First-principles data

Y2O2Te (yttrium oxytelluride) (I4/mmm) by DFT (PBE) -> εs 28
SnHfO4 (P2_1/c), under uniaxial strain of +3% in the [001] direction, other dimensions fixed by DFT (PBEsol) -> εs 20
Al3InSb4 (Pmm2) by DFT (PBE) (remark: doubtful) -> εs 16
CuAlTi2O6 (R3), -0.75% biaxial strain in the (0001) plane by r2SCAN meta-GGA (remark: doubtful) -> εs 25